Calculated properties

r²SCAN gives Al3 C3 Hf4 Ta2 (C2/c) a resistivity times mean free path along worst axis of 25.8 ×10⁻¹⁶ Ω m².

r²SCAN gives C4 Fe5 Y2 (Fmmm) a resistivity times mean free path along worst axis of 24.1 ×10⁻¹⁶ Ω m² and a spin polarisation of current of -26 %.

r²SCAN predicts that Ti6InAl5 (Immm) has a resistivity times mean free path along worst axis of 23.4 ×10⁻¹⁶ Ω m².

r²SCAN predicts that Ga2 S1 Sc4 (C2/m) has a resistivity times mean free path along worst axis of 32.4 ×10⁻¹⁶ Ω m².

r²SCAN gives Ce1 Pd1 Tl1 (P6̄2m) a resistivity times mean free path along worst axis of 31.8 ×10⁻¹⁶ Ω m².

r²SCAN predicts that Au7 In2 Sb2 Sn1 (C2/m) has a resistivity times mean free path along worst axis of 47.8 ×10⁻¹⁶ Ω m².

r²SCAN predicts that Bi1 Ga2 Y5 (I4/mcm) has a resistivity times mean free path along worst axis of 38.1 ×10⁻¹⁶ Ω m².

r²SCAN gives Ta3 V1 W1 (C2/m) a resistivity times mean free path along worst axis of 15.7 ×10⁻¹⁶ Ω m².

r²SCAN predicts that As1 P1 Se2 Y4 (P2/m) has a resistivity times mean free path along worst axis of 23.7 ×10⁻¹⁶ Ω m².

r²SCAN gives In1 Nb3 (Cmcm) a resistivity times mean free path along worst axis of 23.4 ×10⁻¹⁶ Ω m².

r²SCAN gives Ca8Pd2Bi (C2/m) a resistivity times mean free path along worst axis of 37.6 ×10⁻¹⁶ Ω m².

r²SCAN gives Hf3 Ru1 Zn2 (P4/mmm) a resistivity times mean free path along worst axis of 50.8 ×10⁻¹⁶ Ω m².